- platinum pernitride (space group Pa-3), vanadium replacing platinum: the study of a defect (r2SCAN, against HSE06's band edges) defect formation energy E$_f$ (E$_F$ at midgap, most favorable chemical potentials) 0.86 eV
- Bi$_2$O$_2$(SO$_4$) (space group C2/c), magnesium interstitial: the study of a defect (r2SCAN, against HSE06's band edges) defect formation energy E$_f$ (E$_F$ at midgap, most favorable chemical potentials) 2.75 eV, interstitial formation energy at mid-gap (elemental reference) -1.55 eV
- magnesium metasilicate (space group Pbca), chromium replacing silicon: the study of a defect (r2SCAN, against HSE06's band edges) defect formation energy E$_f$ (E$_F$ at midgap, most favorable chemical potentials) 0.78 eV
- Bi$_{14}$MoO$_{24}$ (space group P1), beryllium interstitial: the study of a defect (r2SCAN, against HSE06's band edges) defect formation energy E$_f$ (E$_F$ at midgap, most favorable chemical potentials) 0.37 eV, interstitial formation energy at mid-gap (elemental reference) -3.45 eV
- Ba6Si2O (space group P21/c), interstitial O: the study of a defect (r2SCAN, against HSE06's band edges) defect formation energy E$_f$ (E$_F$ at midgap, most favorable chemical potentials) -0.29 eV, interstitial formation energy at mid-gap (elemental reference) -5.95 eV
- ordered In$_{0.25}$Al$_{0.75}$P (space group P-43m), silicon replacing phosphorus: the study of a defect (r2SCAN, against HSE06's band edges) defect formation energy E$_f$ (E$_F$ at midgap, most favorable chemical potentials) 1.58 eV
- calcium-ferrite-type CaGa$_2$O$_4$ (space group Pnma), cobalt replacing gallium: the study of a defect (r2SCAN, against HSE06's band edges) defect formation energy E$_f$ (E$_F$ at midgap, most favorable chemical potentials) 0.14 eV
- Cu$_2$HgIn$_2$S$_5$ (space group Cm), tin replacing copper: the study of a defect (r2SCAN, against HSE06's band edges) defect formation energy E$_f$ (E$_F$ at midgap, most favorable chemical potentials) 1.39 eV